{"compound": "PdCr₂Se₄", "space_group": "Fd3̄m, No. 227", "method": "r2SCAN", "single-crystal elastic constant C11 [GPa]": 87.4, "single-crystal elastic constant C12 [GPa]": 77.9, "single-crystal elastic constant C44 [GPa]": 24.8}
{"compound": "Ti4Pt5Zn", "space_group": "P4/mmm", "method": "r2SCAN", "single-crystal elastic constant C11 [GPa]": 383, "single-crystal elastic constant C12 [GPa]": 79.5, "single-crystal elastic constant C13 [GPa]": 153, "single-crystal elastic constant C33 [GPa]": 328, "single-crystal elastic constant C44 [GPa]": 109, "single-crystal elastic constant C66 [GPa]": 54.7}
{"compound": "Cs₂Mg(SeO₄)₂·6H₂O", "space_group": "P2₁/c, No. 14", "method": "r2SCAN", "single-crystal elastic constant C11 [GPa]": 36.2, "single-crystal elastic constant C12 [GPa]": 16.6, "single-crystal elastic constant C13 [GPa]": 21.5, "single-crystal elastic constant C22 [GPa]": 40.5, "single-crystal elastic constant C23 [GPa]": 14.4, "single-crystal elastic constant C33 [GPa]": 40.0}
{"compound": "PrRh₃B₂", "space_group": "P6/mmm, No. 191", "method": "r2SCAN", "single-crystal elastic constant C11 [GPa]": 377, "single-crystal elastic constant C12 [GPa]": 106, "single-crystal elastic constant C13 [GPa]": 186, "single-crystal elastic constant C33 [GPa]": 230, "single-crystal elastic constant C44 [GPa]": 101}
{"compound": "AgPdO(PO₄)", "space_group": "P1̄, No. 2", "method": "r2SCAN", "single-crystal elastic constant C45 [GPa]": 12.4, "single-crystal elastic constant C46 [GPa]": 4.2, "single-crystal elastic constant C56 [GPa]": 9.1}
{"compound": "ringwoodite (Mg₂SiO₄)", "method": "r2SCAN", "single-crystal elastic constant C11 [GPa]": 344, "single-crystal elastic constant C12 [GPa]": 115, "single-crystal elastic constant C44 [GPa]": 140, "experimental value": "C11 = 327 GPa (γ, ringwoodite, spinel, 298 K), C12 = 112 GPa (γ, spinel type (ringwoodite)), C44 = 126 GPa (ringwoodite, single crystal, 298 K, adiabatic)"}
{"compound": "Na₂CN₂", "space_group": "C2/m, No. 12", "method": "r2SCAN", "single-crystal elastic constant C46 [GPa]": -0.3}
{"compound": "Y₃Mg₂Ru", "space_group": "Cmmm, No. 65", "method": "r2SCAN", "single-crystal elastic constant C11 [GPa]": 92.5, "single-crystal elastic constant C12 [GPa]": 43.8, "single-crystal elastic constant C13 [GPa]": 40.3, "single-crystal elastic constant C22 [GPa]": 99.6, "single-crystal elastic constant C23 [GPa]": 46.1, "single-crystal elastic constant C33 [GPa]": 62.0}
{"compound": "ZrPd4Pt3", "space_group": "Immm", "method": "r2SCAN", "single-crystal elastic constant C11 [GPa]": 279, "single-crystal elastic constant C12 [GPa]": 166, "single-crystal elastic constant C13 [GPa]": 175, "single-crystal elastic constant C22 [GPa]": 275, "single-crystal elastic constant C23 [GPa]": 172, "single-crystal elastic constant C33 [GPa]": 270}
{"compound": "Ca₂RuAl₃", "space_group": "P6₃/mmc, No. 194", "method": "r2SCAN", "single-crystal elastic constant C11 [GPa]": 122, "single-crystal elastic constant C12 [GPa]": 35.4, "single-crystal elastic constant C13 [GPa]": 51.8, "single-crystal elastic constant C33 [GPa]": 162, "single-crystal elastic constant C44 [GPa]": 57.2}
{"compound": "Li8Nb2O9", "space_group": "P-1", "method": "r2SCAN", "single-crystal elastic constant C11 [GPa]": 213, "single-crystal elastic constant C12 [GPa]": 58.2, "single-crystal elastic constant C13 [GPa]": 38.3, "single-crystal elastic constant C22 [GPa]": 213, "single-crystal elastic constant C23 [GPa]": 69.2, "single-crystal elastic constant C33 [GPa]": 200}
{"compound": "TiVGaN", "space_group": "P-3m1", "method": "r2SCAN", "single-crystal elastic constant C11 [GPa]": 323, "single-crystal elastic constant C12 [GPa]": 81.2, "single-crystal elastic constant C13 [GPa]": 129, "single-crystal elastic constant C33 [GPa]": 322, "single-crystal elastic constant C44 [GPa]": 144, "single-crystal elastic constant C14 [GPa]": -4.1}